Calculated properties

| compound | system | method | remark | ¹⁴N nuclear quadrupole coupling constant [MHz] | Voronoi atomic spin population ρ [electrons] |
|---|---|---|---|---|---|
| aluminum nitride | Ga–H complex (Ga_Al–Hᵢ), charge 0, spin 1/2, about Cs symmetry, nucleus: N with 4 Al at 1.88 to 1.93 Å and 1 H at 2.11 Å, 2.11 Å from the atom with the most spin | r2SCAN on HSE06 geometries | this charge is never the stable one | 0.18 | 0.066 |